- amorphous SiO2 with 4.1 F per nm², etch step (*O)SiF3 + H2O(g) → *OH + SiF3(OH)(g) (H2O breaking the last Si-O back bond; once the site has reacted with 1 HF), at the Si that starts bonded to F at 1.56, F at 1.57, F at 1.57 and O at 1.61 Å, whose 1.61 Å bond breaks, 1.45 nm² cell: rev-vdW-DF2//r²SCAN+rVV10 (remark: r2SCAN+rVV10 missed its lab check on barriers; one patch of a glass that a learned potential made; one site of one small amorphous model; the surface is metastable, as it has a lower form) E(TS) − E(adsorbed reactants) 0.86 eV, E(TS) − E(separated reactants) 0.59 eV, energy barrier for the back reaction from the adsorbed product complex 1.11 eV, overall Ea (max. rise from any state to a later one, incl. desorption) 0.86 eV
- otherwise H-terminated Si(111), reaction SiH2Cl2(g) → SiH2Cl* + Cl* (dissociative adsorption) at two neighbouring top atoms (bare Si and bare Si), 1.15 nm² surface cell: RPBE//r²SCAN+rVV10 (remark: r2SCAN+rVV10 missed its lab check on barriers) surface reaction barrier from the adsorbed reactant, E_act 0.02 eV, apparent activation energy (TS relative to the separated reactants) 0.20 eV, ΔE‡_rev 2.04 eV, overall activation energy, largest rise from any state to a later one 0.20 eV